Computed values

| compound | space group | functional | density of electronic states g(E) within roughly 0.2 eV on either side of the Fermi level [states/eV per atom] | Voigt–Reuss–Hill shear modulus [GPa] | Young's modulus (Voigt–Reuss–Hill average) [GPa] | Hill-averaged Poisson ratio | aggregate compressional wave velocity VP [km/s] | transverse sound velocity vt of the polycrystalline aggregate [km/s] |
|---|---|---|---|---|---|---|---|---|
| Nb2CP2 | C2/m, #12 | HSE06+D3(BJ) | 0.217 | 148.3 | 364.0 | 0.227 | 8.001 | 4.755 |